Formula; Space group; System; Functional; E_vac − EF [eV]
Cu4Al; -; (110) film, about 12 Å thick ({210} on the underlying cubic axes), with Ni for the outermost Cu; GGA-PBEsol; 4.54
Sn₆Au₃Ni₂Co; C2/m; (100) slab, t_film = 19.0 Å; LDA; 4.83